crystal, case, theory, remark, result
individual C atom on the (111) surface of Ir, -, DFT-PBEsol, not checked against measurements, adsorption energy referenced to the isolated gas-phase atom (negative if bound) -7.794 eV
N occupying the oxygen site in amorphous 1:4:1 In-Ga-Zn oxide, at an O site with original bond lengths of 1.87 and 2.10 Å (Ga–O) and 2.18 Å (In–O), DFT-HSE06, "a learned potential made the glass; not checked against measurements, and a related check on crystals missed; one site in one model", reaction energy ΔE for V_O (charge 0) + ½N2 → filled site (charge -1) with EF at the conduction band minimum (negative if favourable) 0.29 eV; reaction energy ΔE for V_O (charge +2) + ½N2 → filled site (charge -1) with EF at the conduction band minimum (negative if favourable) 0.84 eV